DFT results

Crystal & Space group & Theory & Modulus of rigidity [GPa] & Elastic modulus (E) [GPa] \\
\hline
TaAgS2 & P63mc, No. 186 & r²SCAN+rVV10 & 42 & 112 \\
V5S8 & P2/m, No. 10 & DFT-r2SCAN & 28 & 69 \\
Co4La3Si2B2Br & Amm2, No. 38 & DFT-PBEsol & 40 & 105 \\
Pt2YCa & P4/mmm, No. 123 & DFT-r2SCAN & 39 & 101 \\
Co2SiB2 & Immm, No. 71 & DFT-r2SCAN & 111 & 288 \\
NbTeSeI2 & P1, No. 1 & r²SCAN+D4 & 11 & 29 \\
Mg4Ge2Te3 & P63/mmc & r²SCAN+rVV10 & 23 & 61 \\
Cu2Zr2Sc & I4/mmm, No. 139 & DFT-PBEsol & 40 & 107 \\
CeTh7O16 & Fm-3m & DFT-r2SCAN & 91 & 237 \\
PbO2 & P-3m1, No. 164 & DFT-r2SCAN & 24 & 61 \\
SnHfS3 & Pnma, No. 62 & r²SCAN+rVV10 & 39 & 102 \\
CsB3H & I4/mmm, No. 139 & r²SCAN+rVV10 & 23 & 59 \\
GaCo7 & Fm-3m, No. 225 & DFT-r2SCAN & 64 & 174 \\
Co3Fe2Hf & P-3m1, No. 164 & DFT-r2SCAN & 93 & 238 \\
SnPdSc2 & Fm-3m, No. 225 & DFT-PBEsol & 27 & 74 \\
Co2ReO7H3 & P-3, No. 147 & r²SCAN+U+rVV10 & 15 & 38 \\